Simulation summary

Q: What does the Bethe-Salpeter equation (on r2SCAN's bands) give for Sb2O2(SO4) (space group P21212)?
A: The BSE binding energy of the lowest singlet exciton is 0.825 eV, the energy separation from S1 to the first bright excitonic state is 0.000 meV, the offset above S1 of the lowest singlet exciton that is not optically dark is 0.000 meV, the total oscillator strength of the lowest bright exciton is 1.81 per nm³, the first bright exciton's oscillator strength in its most strongly absorbed polarisation is 5.4 per nm³ and the energy of the lowest singlet exciton relative to the lowest triplet is 705.1 meV.

Task: estimate the r2SCAN meta-GGA result for LiZnIn (space group P6_3/mmc, No. 194).
Answer: density 5.55 g/cm3, energy relative to the most stable decomposition products 61 meV per atom, cohesion energy 2.03 eV/atom and density of states at the Fermi energy 0.25 per eV per atom